Sn7In2 (space group P-31m, No. 162), biaxially strained by -0.5% in the (0001) plane by r²SCAN → density of states within about 0.2 eV of the Fermi level 0.417 states/eV per atom, mean in-plane stress, positive in tension -0.575 GPa
Au7Cu2In2 (space group Immm) by r²SCAN → lattice constant a 3.760 Å, lattice constant b 8.122 Å, lattice constant c 12.90 Å, density 14.63 g/cm³, mean distance to the nearest neighbour 2.743 Å, shortest distance from In to its first shell of neighbours 2.810 Å
Ge2Si3C7 (space group Amm2, No. 38), at 3 GPa by optPBE-vdW → volume 13 Å³/atom
RuAl2 (space group Fddd), +1.2% uniaxial strain along [010] by TASK → calculated smallest direct gap 1.466 eV